Compound, Case, Functional, Remark, "Mean ICOHP per Br–La bond, added Br with 3 La neighbours [eV]", Average covalent bond order ICOBI between Br and La for newly added Br bonded to 3 La
"a rearranged form of hydroxylated hexagonal La2O3(0001), with OH, after replacing 2.5 OH per nm² by Br", 1.20 nm² cell, r²SCAN+rVV10, "a rebuilt layer, which a real surface needn't reach; from a provisional projection", -1.81, 0.31